Within r2SCAN+rVV10, a Pca2_1 ZrO2 (010) slab in vacuum (6 cation layers) (polar axis c, with 1 H2O taken up on each face per 27 Å² cell) (remark: not checked against measurements) is found to have an avg. bond length of surface O (CN = 2) of 1.98 angstrom, an average net atomic charge (Bader) of surface oxygen with 2 cation neighbors of -1.22 e, an avg. bond length of surface O (CN = 4) of 2.21 angstrom, an average net atomic charge (Bader) of surface oxygen with 4 cation neighbors of -1.37 e, a mean metal–ligand bond length of surface OH species attached to 1 metal centre of 2.05 angstrom and a mean net Bader charge of OH attached to 1 cation at the surface of -0.67 e. Within r2SCAN+rVV10, a Pca2_1 Hf0.5Zr0.5O2 (001) slab in vacuum (8 cation layers) (polar axis c, Hf and Zr in alternate planes, 1×2 cell, with 1 × (O²⁻ added on the positive face and O²⁻ taken off on the negative face) per 53 Å² cell) (remark: not checked against measurements) is found to have an average bond length of 2-fold coordinated O at the positive polar surface of 1.98 angstrom, an average Bader charge on O atoms bonded to 2 cations at the positively polarized surface of -1.27 e, an average bond length of 4-fold coordinated O at the positive polar surface of 2.24 angstrom and an average Bader charge on O atoms bonded to 4 cations at the positively polarized surface of -1.38 e. an isolated slab with 7 metal-atom layers built from bulk non-polar Pbcn HfO2 in the (011) orientation (indexed on a 4.9 × 5.7 × 5.2 Å cell, bare) was studied in r2SCAN+rVV10 (remark: not checked against measurements), where its avg. bond length of surface O (CN = 2) equals 1.97 angstrom, its average net atomic charge (Bader) of surface oxygen with 2 cation neighbors equals -1.25 e, its avg. bond length of surface O (CN = 3) equals 2.06 angstrom and its average net atomic charge (Bader) of surface oxygen with 3 cation neighbors equals -1.31 e.